Computed values

[HSE06 hybrid DFT] NiNb2Te2Se4 in C2/m: theoretical band-gap energy = 0.0 eV
[r2SCAN meta-GGA] PdRh6Ti5 in Immm: theoretical band-gap energy = 0.0 eV